DFT results

MnWO4 (I41md, #109) by r2SCAN+U -> largest site-resolved magnetic moment 4.06 μB, magnetization 0.00 T, energy change from FM to the most stable non-FM ordering -12 meV per magnetic atom; vs observed: MnWO4 (P2/c): ordered moment 4.42 μB (for Mn)
Fe$_3$O$_4$ (I4$_1$/amd) by r2SCAN+U -> largest site-resolved magnetic moment 4.00 μB, magnetization 0.91 T, energy change from FM to the most stable non-FM ordering -104.3 meV per magnetic atom; vs observed: Fe3O4 (Fd-3m): ordered moment 4 μB (powder, for Fe, 298 K, A (tetrahedral) site, room temperature uncertain); Fe3O4 (magnetite, Fd-3m): saturation magnetisation 0.6 T (saturation)
V5O12 (Imm2) by DFT-r2SCAN -> largest site-resolved magnetic moment 0.75 μB, magnetization 0.00 T, energy change from FM to the most stable non-FM ordering -35 meV per magnetic atom
V$_2$MoO$_6$ (P4$_2$/mnm) by r2SCAN+U -> largest site-resolved magnetic moment 1.13 μB, magnetization 0.50 T, absolute DOS spin polarization at E$_F$ 100 %, energy change from FM to the most stable non-FM ordering 15 meV per magnetic atom
Fe$_2$CoGa (P-43m) by DFT-PBE -> largest site-resolved magnetic moment 2.58 μB, magnetization 1.34 T, absolute DOS spin polarization at E$_F$ 39 %, energy change from FM to the most stable non-FM ordering 454 meV per magnetic atom; vs observed: Fe2CoGa (L2_1, Fm-3m): saturation moment per atom 1.27 μB
ThUB8 (Cmmm) by DFT-PBE -> largest site-resolved magnetic moment 1.33 μB, magnetization 0.00 T, absolute DOS spin polarization at E$_F$ 0.0 %, energy change from FM to the most stable non-FM ordering -16 meV per magnetic atom
FeTiF7 (Imma) by r2SCAN+U -> largest site-resolved magnetic moment 4.09 μB, magnetization 0.00 T, energy change from FM to the most stable non-FM ordering -46 meV per magnetic atom
BaCuFeS3 (Ama2) by DFT-r2SCAN -> largest site-resolved magnetic moment 3.03 μB, magnetization 0.00 T
Na$_3$Mn$_2$O$_5$ (P1) by r2SCAN+U (remark: the magnetic order is undecided) -> largest site-resolved magnetic moment 3.40 μB, magnetization 0.78 T, energy change from FM to the most stable non-FM ordering 0.0 meV per magnetic atom
CoPO4·H2O (C2/c) by r2SCAN+U -> largest site-resolved magnetic moment 3.03 μB, magnetization 0.00 T, energy change from FM to the most stable non-FM ordering -28.4 meV per magnetic atom
LaFe$_3$Ge (Cm) by DFT-r2SCAN (remark: the magnetic order is undecided) -> largest site-resolved magnetic moment 2.72 μB, magnetization 0.96 T, absolute DOS spin polarization at E$_F$ 44 %, energy change from FM to the most stable non-FM ordering 1 meV per magnetic atom
Sc$_2$Rh$_5$PdB$_2$ (P4/mmm) by DFT-r2SCAN -> largest site-resolved magnetic moment 0.19 μB, magnetization 0.05 T, absolute DOS spin polarization at E$_F$ 40 %, energy change from FM to the most stable non-FM ordering 1 meV per magnetic atom
TlCrO$_2$ (R-3m) by r2SCAN+U -> largest site-resolved magnetic moment 2.48 μB, magnetization 0.65 T, absolute DOS spin polarization at E$_F$ 70 %, energy change from FM to the most stable non-FM ordering 6 meV per magnetic atom
U$_4$BeSi$_3$ (Cmc2$_1$) by DFT-r2SCAN -> largest site-resolved magnetic moment 0.92 μB, magnetization 0.00 T, absolute DOS spin polarization at E$_F$ 0.0 %
Mn2CrNbO6 (R3) by DFT-r2SCAN -> largest site-resolved magnetic moment 4.07 μB, magnetization 0.00 T, energy change from FM to the most stable non-FM ordering -64 meV per magnetic atom
K$_2$CoMnF$_6$ (Fm-3m) by DFT-r2SCAN -> largest site-resolved magnetic moment 4.17 μB, magnetization 0.17 T, energy change from FM to the most stable non-FM ordering -75 meV per magnetic atom